DFT results

Within LDA, Au2Cr (Pnma) (remark: not the ground state) is found to have a magnetic moment per atom of 1.2 μB per atom.